{"formula": "tetragonal KLaZrTiO6", "sg": "#82", "xc": "AM05", "remark": "doubtful: the cell and its end members may not have kept one structure", "KLaZr2O6–KLaTi2O6 mixing energy (I-42m endmembers as reference) [meV per atom]": 11.56}